Calculated properties

## GaP (F-43m), Si on P's site at the Ga core of the Lomer edge dislocation, Burgers vector 1/2⟨110⟩, line along ⟨110⟩, glide plane (001), core structure: 5/7 ring, one defect per 15.4 Å of line
DFT-r2SCAN results
remark: the crystal between the cell's cores is strongly sheared
distance from Si to its nearest atom (at the core, charge -1): 2.42 Å
Löwdin charge of Si (at the core, charge -1): -0.04 e
distance of its best site from the core's centre (charge -1): 2.4 Å
excess Voronoi volume of its best site in the clean core (charge -1): 24.3 %